{"formula": "Ag5AuCu2", "sg": "Pmm2", "xc": "r2SCAN", "near-Fermi-level density of states (DOS, window half-width ≈ 0.4 eV) [states/eV per atom]": 0.266, "formation energy referenced to the Pmm2 phases of Ag5Cu3 and Ag5Au3 [meV per atom]": -14.73}
{"formula": "AlB2-type B2Ti", "sg": "P6/mmm", "case": "titanium-site lead (PbTi), 1 in 8", "xc": "PBEsol", "near-Fermi-level density of states (DOS, window half-width ≈ 0.4 eV) [states/eV per atom]": 0.235}
{"formula": "CuGePSe", "sg": "R3m", "xc": "HSE06", "near-Fermi-level density of states (DOS, window half-width ≈ 0.4 eV) [states/eV per atom]": 0.061}
{"formula": "InIr4Sb3Sr2", "sg": "P-4m2", "xc": "HSE12s", "near-Fermi-level density of states (DOS, window half-width ≈ 0.4 eV) [states/eV per atom]": 0.423}
{"formula": "Ag2AlCuSe4", "sg": "I-4", "case": "neutral antisite selenium on the silver sublattice (SeAg) (site 1 of 2), 32-atom cell", "xc": "HSE06", "near-Fermi-level density of states (DOS, window half-width ≈ 0.4 eV) [states/eV per atom]": 0.481}
{"formula": "Fe3Te4", "sg": "R-3", "case": "tellurium-site chlorine (ClTe) (3-fold site), 1 in 16", "xc": "LDA", "near-Fermi-level density of states (DOS, window half-width ≈ 0.4 eV) [states/eV per atom]": 0.854, "spin polarization near the Fermi level [%]": 3.51, "total spin moment per cell [μB]": 21.89, "maximum local spin moment [μB]": 2.123}
{"formula": "AlIn2Sb3", "sg": "Cmc21", "xc": "AM05", "near-Fermi-level density of states (DOS, window half-width ≈ 0.4 eV) [states/eV per atom]": 0.350}
{"formula": "Ti4Nb4Mo7Pb", "sg": "Cmmm", "case": "middle pair", "xc": "vdW-DF3-opt1", "near-Fermi-level density of states (DOS, window half-width ≈ 0.4 eV) [states/eV per atom]": 0.963}
{"formula": "Ca2VIr3", "sg": "P63/mmc", "case": "neutral V vacancy, 36-atom cell", "xc": "optB88-vdW", "near-Fermi-level density of states (DOS, window half-width ≈ 0.4 eV) [states/eV per atom]": 0.724}
{"formula": "WPt2Ni2", "sg": "C2/m", "case": "neutral H interstitial, 30-atom cell", "xc": "LDA", "near-Fermi-level density of states (DOS, window half-width ≈ 0.4 eV) [states/eV per atom]": 0.802}
{"formula": "Ni3In", "sg": "P63/mmc", "case": "As substituting for Ni, 1 in 18", "xc": "PBEsol", "near-Fermi-level density of states (DOS, window half-width ≈ 0.4 eV) [states/eV per atom]": 0.946, "maximum local spin moment [μB]": 0.000}
{"formula": "Au4Ba2SbSn3", "sg": "C222", "case": "barium-site calcium (CaBa), 1 in 6", "xc": "rev-vdW-DF2", "near-Fermi-level density of states (DOS, window half-width ≈ 0.4 eV) [states/eV per atom]": 0.418}